First-principles data

Calculations on CH2CCHC(a) → CHCCHC(a) + H(a) on the Ru(0001) facet with optB88-vdW//rev-vdW-DF2 (remark: not checked against measurements) yield a reaction energy with each species adsorbed separately of -0.16 eV.
Calculations on Al(CH3)2F* dissociation into Al(CH3)F* and CH3* on Mo(321) with optB88-vdW//rev-vdW-DF2 (remark: this method puts whole depositions too far uphill) yield a reaction energy with each species adsorbed separately of -0.59 eV.
Calculations on the step in which adsorbed BH3 and adsorbed F react to give adsorbed BH2 and adsorbed HF on Ir(111) with RPBE//rev-vdW-DF2 (remark: not checked against measurements) yield a reaction energy with each species adsorbed separately of -0.12 eV.
With HSE06-D3(BJ)//r2SCAN+rVV10, we obtain for the reaction [C2H3O2]* + Mo(MeCp)(CO)2(NO) → [C2H3O2]Mo(MeCp)(CO)(NO)* + CO (Mo(MeCp)(CO)2(NO) = dicarbonyl(methylcyclopentadienyl)(nitrosyl)molybdenum) at a full inhibitor layer of acetic acid (bound by AcOH + OH* → C2H3O2* + H2O; 5.4 per nm²) on amorphous Al2O3 surface with an OH density of 7.2 nm⁻² (surface cell area 1.11 nm²) (remark: not checked against measurements; one patch of a glass that a learned potential made; the reference layer relaxed to a lower form; the slab has a lower form) a ΔE_rxn (separated reactants → adsorbed products) of 0.68 eV and a ΔE_rxn (separated reactants → separated products) of 0.76 eV.
Calculations on the reaction O-H* + benzaldehyde → O-(benzaldehyde·H)* on amorphous SiO2 surface with an OH density of 4.1 nm⁻² (surface cell area 1.45 nm²) with ωB97M-V//r2SCAN+rVV10 (remark: not checked against measurements; one patch of a glass that a learned potential made; the slab has a lower form) yield an energy change from isolated reactants to adsorbed products, surface annealed of -1.03 eV.
With RPBE//rev-vdW-DF2, we obtain for dissociation of adsorbed CH2CH into C2H2* and H* on Si-terminated CoSi2(111) (remark: not checked against measurements) a reaction energy with each species adsorbed separately of -0.03 eV.
With rev-vdW-DF2//r2SCAN+rVV10, we obtain for the reaction RuCp2 → Ru(C5H5)* + C5H5* (RuCp2 = bis(cyclopentadienyl)ruthenium) on bare platinum(111) (surface cell area 1.07 nm²) (remark: not checked against measurements; its electronic state is in doubt) an energy change from isolated reactants to adsorbed products, surface annealed of -2.23 eV.
Calculations on dissociation of adsorbed CO into C and O adatoms on the Si-terminated NiSi2(111) surface with r2SCAN+rVV10//rev-vdW-DF2 (remark: not checked against measurements) yield a reaction energy with each species adsorbed separately of 0.91 eV.
Calculations on the reaction HfCpCl3 → Hf(C5H5)Cl2* + Cl* (HfCpCl3 = trichloro(cyclopentadienyl)hafnium) on Mo native oxide, modeled as a-MoO3 with 4.1 OH/nm² (surface cell area 1.46 nm²) with r2SCAN+rVV10 (remark: not checked against measurements; one patch of a glass that a learned potential made) yield a ΔE_rxn (separated reactants → adsorbed products) of -1.01 eV.
Calculations on CH3Cl* decomposition to CH3* + Cl* on the Si termination of C49-TiSi2(021) in the a < c < b cell setting with r2SCAN+rVV10//rev-vdW-DF2 (remark: not checked against measurements) yield a reaction energy with each species adsorbed separately of -2.58 eV.
With r2SCAN+rVV10, we obtain for the reaction Si2H6(g) → SiH3* + SiH3* (dissociative adsorption) at the two atoms of one dimer (bare As and bare As) on bare c(4×4)β-reconstructed GaAs(001) surface (middle dimer of the dimer group, 1.28 nm² slab cell) (remark: not checked against measurements; other bonds change too) a product energy referenced to the separated reactants of 0.53 eV.
With RPBE//rev-vdW-DF2, we obtain for the formation of CH* and adsorbed atomic carbon from CHC* on rhodium (111) precovered with I at an areal density of 4.0 at./nm² (supercell area of 1.01 nm²) (remark: not checked against measurements) a reaction energy with each species adsorbed separately of -0.34 eV.